Simulation summary

With PBEsol ΔSCF on r²SCAN+rVV10 geometries, we obtain for an N atom (in C7H20NSi, which has no bond to the surface; bonded to H, 2 C and Si; donating an H bond to O) of reacted SiMe3(NEt2) (turned into C7H20NSi (with H from the slab, with no bond to the surface)) on amorphous SiO2 with 4.1 OH per nm² (coverage 0.69 per nm²) (remark: its lab check passed, but had no case like this; one small patch, and a learned potential made the glass; the surface is metastable, as it has a lower form; other products may be lower) an E_B(N 1s) (adsorbate-free surface E_vac = 0, calibrated to one experimental line) of 405.95 eV. With optB88-vdW on rev-vdW-DF2 geometries, we obtain for an ordered monolayer of the alcohol C4H10O (R-OH → RO* + H*, R = butyl, H* on a surface anion) on bare anatase TiO2(101) (3.45 molecules per nm², 2 per cell) (remark: not checked against measurements; protons moved, so the layer isn't quite the equation's product) a per-molecule reaction energy ΔE_r (from the uncoated surface and gaseous reactant, ΔE_r < 0 favorable) of -1.45 eV. With PBEsol + Boltzmann transport with a constant relaxation time, we obtain for half-Heusler MgCuBi (r2SCAN-relaxed structure) (remark: the same calculation in r2SCAN missed its lab check on Hall coefficients for a constant mean free path) a normal Hall coefficient at 295 K (low field, negative for n-type conduction) of 1.30 ×10⁻¹⁰ m³/C. Calculations on polar orthorhombic (Pca21) Hf0.5Zr0.5O2 with Mg on 3.12% of the cation sites and compensating vacancies on 1.56% of the O sites ((111) film at +2% biaxial strain, one quasi-random Zr16Hf15MgO63 cell, single domain, axis 1 the long one and 3 along the polarization as counted from fluorite) with r²SCAN+rVV10 (remark: not checked against measurements) yield a stress-form piezoelectric constant (e33) of -1.22 C m⁻², a stress-form piezoelectric constant (e31) of -2.12 C m⁻², a stress-form piezoelectric constant (e32) of -1.74 C m⁻², a stress-form piezoelectric constant (e15) of -0.32 C m⁻² and a stress-form piezoelectric constant (e24) of 0.74 C m⁻². With HSE06 hybrid DFT, we obtain for a bismuth substitutional on aluminum in 2H-aluminium nitride (charge-neutral) a Bi–N distance to the 3 nearest N neighbors of 2.19 Å, a spring constant along the Bi–N axis for each of the 3 nearest N atoms of 11.3 eV/Å², a 4th shortest Bi–N interatomic distance of 2.48 Å and a Bi–N stretching force constant for the 4th nearest N atom of 2.7 eV/Å². With r²SCAN+rVV10, we obtain for the etch step *In + *OH + HBr(g) → *In-Br + H2O(g) (HBr turning OH into H2O, with its Br going to In; once the site has reacted with 1 HBr) on adsorbate-free amorphous InGaZnO4 (1.16 nm² surface cell) (remark: not checked against measurements; one patch of a glass that a learned potential made; the reference surface relaxed to a lower form) an E_a from the adsorbed state of 0.40 eV and an E_TS relative to the separated reactants of -0.32 eV. With r²SCAN+rVV10, we obtain for a cluster of 2 Pd atoms on a 1L h-BN sheet (energetically best arrangement flat on the substrate) a shortest Pd-Pd distance in the cluster of 2.68 Å, a d_min(N_surf) of 2.17 Å, a net Bader charge of the cluster of 0.06 e, a cluster net spin magnetic moment from Hirshfeld analysis of 0.0 μ_B and a metal–support adhesion energy of the whole cluster, with the free cluster held in its adsorbed shape (positive if bound) of 1.74 eV. With HSE06-D3(BJ)//r²SCAN+rVV10, we obtain for the etch step H(g) → H (on the site's own Si), with the surface's Ge-Si parted (the first reaction of H• near the Si-Si back bond of (*Ge)(*Si)(*SiH)SiH; Ge in place of one of the site's Si neighbours) on Si(100)-(2×1) surface with every surface dimer terminated by one H per atom (1.18 nm² surface cell) (remark: not checked against measurements) an energy change from the separated reactants to the product of -1.04 eV. With r²SCAN-D4//ωB97X-D3(BJ), we obtain for gaseous ReF5 (name: rhenium pentafluoride) (remark: not checked against measurements) a VIE of 10.17 eV, an adiabatic IE of 9.87 eV, a VEA of 1.77 eV, an AEA of 3.01 eV and a VDE (anion) of 3.63 eV. Calculations on a copper substitutional on hafnium in baddeleyite-type hafnium dioxide (total magnetic moment 2 μB for q = +1 and 1 μB for q = 0) with HSE06 hybrid DFT (remark: the same atoms are lower as another defect; the spin is unsure; the host also self-traps holes; such energies were too low in their lab check) yield a vertical excitation energy from the VBM to the defect level, initial charge state +1 of 1.39 eV. With ωB97M-V//ωB97X-D3(BJ), we obtain for gaseous Ni(MeCp)F (name: fluoro(methylcyclopentadienyl)nickel) an energy of the relaxed anion relative to the anion at the neutral geometry of -0.19 eV. Calculations on a fluorine interstitial in cubic boron monoarsenide in F-43m with DD-RSH-CAM yield a closest fluorine–boron distance, charge state +1 of 1.44 Å, a closest fluorine–boron distance, charge state 0 of 1.39 Å and a closest fluorine–arsenic distance, charge state -1 of 2.11 Å.